According to PET-OMAD-S (machine-learned potential), Co3 Ni1 Si8 in #65 (-1% biaxial strain in the (010) plane) has a volume of 12.4 Å³ per atom. At the Stillinger-Weber (force field) level, Cd4 Hg1 Te5 in #160 shows an elastic constant C44 of 16.98 GPa, a Poisson's ratio (Hill average) of 0.308, a longitudinal speed of sound in a polycrystal of 3.272 km/s, a transverse speed of sound in a polycrystal of 1.724 km/s and an elastic Debye temperature of 177.2 K. At the vdW-DF-C09 level, Pb2 Pd1 in #139 shows a bulk modulus of 62 GPa. At the LDA level, As1 Na1 in #19 (at 3 GPa) shows a volume of 21.0 Å³ per atom.